Simulation summary

Q: What does HSE06+D3(BJ) give for a (010)-oriented surface of In2GaP2As [Imm2] (8.3 Å film)?
A: The calculated direct band gap is 1.671 eV.

Task: estimate the LDA result for the (11-20) surface of 9R-ZnS [R3m] (7.5 Å film).
Answer: valence band maximum below the vacuum level 6.30 eV
Measurements on ZnS (phase not stated) find an ionisation energy of 7.6 eV.

Q: What does PBEsol give for In3As2Sb [P3m1]?
A: The a-axis length is 4.410 angstrom, the cell length c is 10.81 angstrom, the theoretical density is 5.619 g/cm³, the average nearest-neighbor distance is 2.665 angstrom and the shortest interatomic distance d_min is 2.632 angstrom.

Task: estimate the r²SCAN result for a neutral vacancy on the Te sublattice in NaCl-type indium(II) telluride (32-atom cell).
Answer: mean density of states in a window of roughly ±0.4 eV centred on EF 0.381 states/eV per atom

Q: What does rev-vdW-DF2 give for In at the Sn position in alpha-stannous sulfide [Pnma] (25% In)?
A: The a-axis length is 11.56 angstrom, the cell length b is 3.973 angstrom, the cell length c is 4.160 angstrom and the average distance from the dopant site to its 3 nearest neighbors is 2.758 angstrom.

Q: What does HSEsol give for Be2Zn3Se2Te3 [Cm]?
A: The calculated electronic band gap is 1.65 eV.

Q: What does PBEsol give for a two-dimensional (2D) nanosheet of tetragonal tin(II) oxide (2 layers)?
A: The conduction band minimum below the vacuum level is 3.62 eV.
In the lab, SnO (P4/nmm) shows an electron affinity of 3.8 eV (printed film about 4 nm thick, UPS).

Task: estimate the PBEsol result for Na2TaNbO6 [P4/m] (remark: doubtful).
Answer: reciprocal of the direction-averaged inverse hole effective mass 1.646 m_0

Task: estimate the MACE-MPA-0 (machine-learned potential) result for a neutral vacancy on the Pt sublattice (next to 6 S) in PtSeS [P3m1] (36-atom cell, from the pure elements) (remark: doubtful: it includes the strain energy of another functional's geometry).
Answer: defect formation enthalpy ΔHf 3.16 eV

Q: What does vdW-DF-cx give for HfSn3Si2Ge2O16 [Pmm2]?
A: The reciprocal of the direction-averaged inverse hole effective mass is 1.488 m_0.

Task: estimate the SevenNet-0 (machine-learned potential) result for a neutral vacancy on the O sublattice in monoclinic caustic soda [P21/m] (24-atom cell, from the pure elements).
Answer: defect formation enthalpy ΔHf 3.87 eV

Task: estimate the PBE+D3(BJ) result for a (10-10)-oriented surface of wurtzite aluminium arsenide (3.5 Å film).
Answer: conduction band minimum below the vacuum level 2.99 eV
In experiments on AlAs (F-43m), the electron affinity is 3.5 eV (300 K).

Task: estimate the PET-OMat-S (machine-learned potential) result for a (11-20)-oriented surface of Ge2STe [R3m] (6.0 Å film).
Answer: surface formation energy 0.30 J m⁻²

Task: estimate the r²SCAN result for a (100)-oriented surface of Ga2Al3Sb5 [C2] (19.4 Å film).
Answer: conduction band minimum below the vacuum level 4.07 eV

Task: estimate the PET-OMat-S (machine-learned potential) result for a neutral vacancy on the P sublattice in Ga4PAs3 [R3m] (32-atom cell, from the pure elements).
Answer: defect formation enthalpy ΔHf 2.96 eV

Q: What does PBEsol give for a (110)-oriented surface of Ru2PtNi [P4mm] (7.6 Å film) (remark: doubtful: it includes the strain energy of another functional's geometry)?
A: The surface formation energy is 2.89 J m⁻².